Crystal & System & Method & Remark & Result \\
\hline
aminated monoclinic HfO2(001) with 3.8 × 10¹⁴ cm⁻² bridging NH2 and 3.8 × 10¹⁴ cm⁻² bridging OH & reaction O-H* + Ru(tmm)(CO)3 → O-Ru(CO)3(tmm·H)* (Ru(tmm)(CO)3 = tricarbonyl(trimethylenemethane)ruthenium), supercell area 1.06 nm², p_gas = 10 Pa & transition-state theory on optB88-vdW//r²SCAN+rVV10 & r2SCAN+rVV10 missed its lab check on sticking probabilities; a lower path may exist; a lower, reacted state exists; crowded by its periodic images; the slab has a lower form; with estimated vibrations & log10 of the net rate per site in s⁻¹, ignoring competing reactions (150 °C) -21.0; log10 of the net rate per site in s⁻¹, ignoring competing reactions (250 °C) -16.9; log10 of the net rate per site in s⁻¹, ignoring competing reactions (350 °C) -14.1; log10 of the net rate per site in s⁻¹, ignoring competing reactions (450 °C) -12.1 \\
bare TiN(100) & reaction Mo(CO)6 → Mo(CO)5* + CO* at a full inhibitor layer of (dimethylamino)dimethyl(octyl)silane (bound by SiMe2(nOct)(NMe2) → SiC12H28N* + ½ H2; 1.1 per nm²), 1.78 nm² cell, gas at 10 Pa & transition-state theory on r²SCAN+rVV10 & not checked against measurements; from a constrained structure, not a true saddle; its electronic state is in doubt; the product can fall back, so it assumes a further step that takes 1 s; with estimated vibrations & log10 of the net rate per site in s⁻¹, ignoring competing reactions (150 °C) -2.5; log10 of the net rate per site in s⁻¹, ignoring competing reactions (250 °C) -4.9; log10 of the net rate per site in s⁻¹, ignoring competing reactions (350 °C) -6.6 \\
amorphous SiO2 with 4.1×10¹⁴ OH/cm² & reaction O-H* + SiH2I2 → O-SiH2I* + HI at a full inhibitor layer of (dimethylamino)trimethylsilane (bound by SiMe3(NMe2) + H* → SiC3H9* + C2H7N; 2.8 per nm²), less one molecule per cell,, supercell area 1.45 nm², p_gas = 10 Pa & transition-state theory on r²SCAN+rVV10 & not checked against measurements; from a constrained structure, not a true saddle; one patch of a glass that a learned potential made; the slab has a lower form; with estimated vibrations & log10 of the net rate per site in s⁻¹, ignoring competing reactions (250 °C) -5.5; log10 of the net rate per site in s⁻¹, ignoring competing reactions (400 °C) -4.5; log10 of the net rate per site in s⁻¹, ignoring competing reactions (550 °C) -3.8 \\
bare Ru(0001) & reaction Hf(NMe2)4 → C8H23HfN4* + H* (by C-H scission; Hf(NMe2)4 = tetrakis(dimethylamido)hafnium) at a full inhibitor layer of 1-octanethiol (bound by OctSH → C8H17S* + ½ H2; 5.7 per nm²), 1.57 nm² cell, gas at 10 Pa & transition-state theory on r²SCAN+rVV10 & not checked against measurements; a structure isn't fully relaxed; from a constrained structure, not a true saddle; the final products' energy is unknown; the inhibitors move aside, over an unknown barrier; with estimated vibrations & log10 of the net rate per site in s⁻¹, ignoring competing reactions (150 °C) -63.2; log10 of the net rate per site in s⁻¹, ignoring competing reactions (250 °C) -52.4; log10 of the net rate per site in s⁻¹, ignoring competing reactions (350 °C) -45.0 \\
W(110) (clean surface) & reaction [C4H9S]* + Hf(OiPr)4 → OiPr* + [C4H9S]Hf(OiPr)3 (Hf(OiPr)4 = tetraisopropoxohafnium) at a full inhibitor layer of butanethiol (bound by BuSH → C4H9S* + ½ H2; 6.1 per nm²), less one molecule per cell,, supercell area 1.48 nm², p_gas = 10 Pa & transition-state theory on r²SCAN+rVV10 & not checked against measurements; from a constrained structure, not a true saddle; the final products' energy is unknown; the reference layer relaxed to a lower form; with estimated vibrations & log10 of the net rate per site in s⁻¹, ignoring competing reactions (150 °C) -77.0; log10 of the net rate per site in s⁻¹, ignoring competing reactions (250 °C) -63.4; log10 of the net rate per site in s⁻¹, ignoring competing reactions (350 °C) -54.1 \\
bare Cu(111) & reaction Ru(chd)(CO)3 → Ru(chd)(CO)2* + CO* (Ru(chd)(CO)3 = tricarbonyl(1,3-cyclohexadiene)ruthenium) at a full inhibitor layer of butanethiol (bound by BuSH → C4H9S* + ½ H2; 6.1 per nm²), 1.48 nm² cell, gas at 10 Pa & transition-state theory on optB88-vdW//r²SCAN+rVV10 & not checked against measurements; a surface atom is drawn up, over an unknown barrier; from a constrained structure, not a true saddle; the final products' energy is unknown; with estimated vibrations & log10 of the net rate per site in s⁻¹, ignoring competing reactions (150 °C) -46.7; log10 of the net rate per site in s⁻¹, ignoring competing reactions (250 °C) -38.1; log10 of the net rate per site in s⁻¹, ignoring competing reactions (350 °C) -32.2 \\